DFT results

| Formula | Symmetry | System | Theory | Remark | top zone-centre optical mode [cm^-1] | experiment |
|---|---|---|---|---|---|---|
| GeVN2 | R-3m, #166 | - | PET-OMat-S (machine-learned potential) | without LO-TO splitting | 456 | - |
| Li4NCl | R-3m, #166 | - | DFT (PBEsol) | without LO-TO splitting | 619 | - |
| Sc2InAl2N5 | R-3m, #166 | uniaxial strain ∥ [0001]: -1% | DFT (PBEsol) | without LO-TO splitting | 715 | - |
| YSc2AlN4 | R3m, #160 | - | PET-MAD-S 1.6+D3(BJ) (machine-learned potential) | without LO-TO splitting | 712 | - |
| TaWCo4 | F-43m, #216 | - | MACE-MPA-0 (machine-learned potential) | without LO-TO splitting | 344 | - |
| RuCo2PdSi8 | P4/mmm | - | MACE-MPA-0 (machine-learned potential) | without LO-TO splitting | 361 | - |
| diamond (carbon) | - | (110) biaxial strain, ε∥ = +3%, ε⊥ = 0 | AIREBO (force field) | without LO-TO splitting | 1559 | unstrained C (diamond, Fd-3m): highest zone-centre phonon 1332 cm⁻¹ (single crystal, Raman) |
| alpha-germanium telluride | R3m, #160 | - | DFT (PBEsol) | without LO-TO splitting | 123 | highest zone-centre phonon 122 cm⁻¹ (rhombohedral, A1 mode, Raman) |